Hf-Ag-Ni-Cu compound HfAgNiCu [#47], with the lattice vectors of HfRhNiCu | r2SCAN+rVV10 | net magnetic moment μ: 0.00 Bohr magnetons per atom
BaSr3SbBr5 [#44], under biaxial strain of -2.4% in the (010) plane, other dimensions fixed | PBEsol | strain energy per atom: 8.681 meV per atom | mean biaxial stress (tension positive): -1.700 GPa